Within rMS-RPBEl, RhPdIn2 (P4/mmm) is found to have a DOS within ~0.4 eV of E_F of 0.430 states/eV per atom.

Within optB88-vdW, a neutral Al vacancy (site 1 of 4) in Al7PSb6 (I-4m2) (28-atom cell, from the pure elements) (remark: doubtful: it includes the strain energy of another functional's geometry) is found to have a defect formation enthalpy ΔH_f of 2.16 eV.